DFT results

When Os diffusion by exchange with a vacancy in CTa2 (space group P-3m1, #164) (Ta-site substitutional–vacancy pair, vacancy also on the Ta site) is calculated with RPBE on r2SCAN geometries (remark: the same calculation in r2SCAN missed its lab check), the Q at fixed vacancy concentration is 2.71 eV.